First-principles data

r2SCAN+rVV10 run on 3C-Ag (100)/hexagonal Sr (10-10) junction, lattice match 4 finished: work of separation = 1.53 J/m², shortest distance across = 2.88 Å, contact potential = 1.67 eV
r2SCAN+rVV10 run on face-centered cubic Pb (111)/h-YInO3 (11-20) junction (remark: this method failed a lab check: work of separation) finished: work of separation = 0.798 J/m²
r2SCAN+rVV10 run on tetragonal CdZnTe2 (112) [zincblende (110)]/monoclinic SrBi2O4 (100) junction finished: work of separation = 0.317 J/m², shortest distance across = 2.32 Å, interface dipole = 1.32 eV
r2SCAN+rVV10 run on trigonal MgCl2 (0001)/trigonal Mg3Nb6O11 (10-10) junction finished: work of separation = 0.583 J/m², shortest distance across = 1.92 Å, interface dipole = 0.142 eV
r2SCAN+rVV10 run on cubic PrN (100)/cubic Ge (100) junction finished: work of separation = 0.615 J/m², shortest distance across = 3.24 Å, interface dipole = -1.80 eV
r2SCAN+rVV10 run on orthorhombic OsAs2 (010)/cuprite Cu2O (111) junction finished: work of separation = 1.68 J/m², shortest distance across = 2.28 Å, interface dipole = 0.237 eV
r2SCAN+rVV10 run on Ag(111) on Ta2C(01−12) (anti-CdI2 structure) finished: work of separation = 2.56 J/m², work of adhesion (at most twice the metal's surface energy) = 2.48 J/m², contact angle = 0 degrees, spacing = 2.03 Å
r2SCAN+rVV10 run on tetragonal CuInSe2 (101)/hexagonal ScAl3C3 (0001) junction finished: work of separation = 1.69 J/m², shortest distance across = 2.06 Å, interface dipole = 2.32 eV
r2SCAN+rVV10 run on cubic InAs (111)A/hexagonal BN (0001) junction, lattice match 2 finished: work of separation = 0.357 J/m², shortest distance across = 3.32 Å, interface dipole = 0.507 eV
r2SCAN+rVV10 run on cubic LaPt2 (111)/trigonal NiTe2 (0001) junction finished: work of separation = 1.74 J/m², shortest distance across = 2.60 Å, contact potential = -1.59 eV
r2SCAN+rVV10 run on cubic InAs (110)/cubic ZnTe (110) junction finished: work of separation = 1.11 J/m², shortest distance across = 2.42 Å, interface dipole = -0.0772 eV
r2SCAN+rVV10 run on Fm-3m RbBr(100) on Fd-3m Ge(111) finished: work of separation = 0.297 J/m², shortest distance across = 2.56 Å, interface dipole = -1.33 eV